DFT results

| Formula | Space group | Functional | Result |
|---|---|---|---|
| CsAmS₂O₈ | P3̄ | r2SCAN shifted to the HSE06 gap | static index of refraction (electronic only) 1.55; high-frequency dielectric constant 2.40; n at 589 nm 1.56; Δn(λ → ∞) 0.015; optical birefringence at 589 nm 0.015; Abbe number (νd) 66 |
| PbBPO5 | P3121 | r2SCAN shifted to the HSE06 gap | static index of refraction (electronic only) 1.83; high-frequency dielectric constant 3.36; n at 589 nm 1.86; Δn(λ → ∞) 0.028; optical birefringence at 589 nm 0.030; Abbe number (νd) 47 |
| Pb₂TlRbF₆ | Amm2 | r2SCAN shifted to the HSE06 gap | static index of refraction (electronic only) 1.74; high-frequency dielectric constant 3.03; n at 589 nm 1.78; Δn(λ → ∞) 0.008; optical birefringence at 589 nm 0.009; Abbe number (νd) 28 |
| Cd3(AsO4)2 | P21/c | r2SCAN shifted to the HSE06 gap | static index of refraction (electronic only) 1.82; high-frequency dielectric constant 3.30; n at 589 nm 1.85; Δn(λ → ∞) 0.025; optical birefringence at 589 nm 0.027; Abbe number (νd) 35 |
| Ba₅As₃O₁₂S | P2₁/m | r2SCAN shifted to the HSE06 gap | static index of refraction (electronic only) 1.82; high-frequency dielectric constant 3.31; n at 589 nm 1.84; Δn(λ → ∞) 0.056; optical birefringence at 589 nm 0.169; direct absorption onset at α = 1 μm⁻¹ 1.70 eV |
| Lu₂ErN₃ | P3̄m1 | r2SCAN shifted to the HSE06 gap | static index of refraction (electronic only) 3.00; high-frequency dielectric constant 9.00; n at 589 nm 3.17; Δn(λ → ∞) 0.002; optical birefringence at 589 nm 0.000; direct absorption onset at α = 1 μm⁻¹ 1.54 eV |
| Nb₄Mn₆MgO₁₈ | P3 | r2SCAN+U shifted to the HSE06 gap | static index of refraction (electronic only) 2.29; high-frequency dielectric constant 5.25; n at 589 nm 2.40; Δn(λ → ∞) 0.100; optical birefringence at 589 nm 0.267; direct absorption onset at α = 1 μm⁻¹ 1.70 eV |
| WMo2Te2Se4 | P3m1 | r2SCAN+rVV10 shifted to the HSE06 gap | static index of refraction (electronic only) 3.65; high-frequency dielectric constant 13.3; n at 589 nm 4.17; Δn(λ → ∞) 0.833; optical birefringence at 589 nm 1.053; direct absorption onset at α = 1 μm⁻¹ 1.56 eV |